Calculated properties

DFT (r2SCAN) run on underdense amorphous InGaZnO₄ of density 5.53 g/cm³, In atom (with a share of the trapped electrons; neighbours O at 2.14, 2.21, 2.22 and 2.56 Å; nearest metal Ga at 2.65 Å; 1.84 Å from the defect) at an O vacancy (charge 0; the missing O was bonded to 2 In and 1 Ga; nearest metals Ga at 1.8 Å, In at 1.8 Å, In at 2.7 Å, Ga at 2.9 Å and Zn at 3.3 Å) (remark: such values missed their lab check, which had only other elements; a learned potential made the glass) finished: nuclear quadrupole interaction constant C_Q(¹¹⁵In) = -392 MHz, EFG asymmetry parameter η = 0.35